Li-Nb-Rh-Al compound LiNbRhAl (F-43m, #216); MS0 (remark: doubtful: the gap is so narrow that the bands may be inverted); electron effective mass: 0.24 m_e
lithium uranate (I4/mmm, #139); hybrid DFT (HSE06) (remark: doubtful); electron effective mass: 2.41 m_e
Pb5CdSeTe5 (P3m1, #156), -2.4% biaxial strain in (0001), no Poisson relaxation; hybrid DFT (HSE06); electron effective mass: 0.20 m_e
C6H6I2N2O (P-1, #2); r2SCAN+D3(BJ)-ATM; electron effective mass: 2.63 m_e
monoclinic Ba2BiTaO6, [010] axis strained uniaxially by -3%; DFT (PBEsol); electron effective mass: 0.47 m_e
carbon disulphide (Pbcn, #60), under an applied pressure of 0.5 GPa; HSE06+D3 (remark: doubtful); electron effective mass: 1.28 m_e
Mg2Hg2BeZn3S8 (Pm); LAK; electron effective mass: 0.25 m_e
hafnium titanium oxide HfTi3O8 (Cm, #8), +2% isotropic strain within the (001) plane; DFT (r2SCAN); electron effective mass: 0.79 m_e
AuC6F5 (Cmcm, #63); r2SCAN+D3(BJ); electron effective mass: 0.90 m_e
Be2Zn3Se5 (R3m); DFT (r2SCAN); electron effective mass: 0.18 m_e
TiSn2SSe5 (P3m1, #156); DFT (LDA) (remark: doubtful: the gap is so narrow that the bands may be inverted); electron effective mass: 0.55 m_e
Cs2LiNF6 (Fm-3m, #225), under an applied pressure of 6 GPa; DFT (PBEsol); electron effective mass: 1.81 m_e
In2SbAsS6Se2 (P1); hybrid DFT (HSE06); electron effective mass: 0.44 m_e
fcc Ar (Fm-3m), at 3 GPa; DFT (r2SCAN); electron effective mass: 0.50 m_e; vs measured: Ar (solid, Fm-3m) at ambient pressure: electron mass 0.5 m_e (from Wannier series of Xe impurity, impurity exciton spectra)
barium bismuth selenide Ba4Bi2Se (I4/mmm, #139); DFT (r2SCAN); electron effective mass: 0.12 m_e
C14H12N2O4 (P-1), +1.6% biaxial strain in the (001) plane; rVV10 (remark: doubtful); electron effective mass: 2.84 m_e